Simulation summary

the dissociation of adsorbed SiClCH₃ into adsorbed SiCH₃ and Cl on Co(0001) was studied in r2SCAN+rVV10//rev-vdW-DF2 (remark: not checked against measurements), where its reaction energy (each species adsorbed separately) equals -0.54 eV.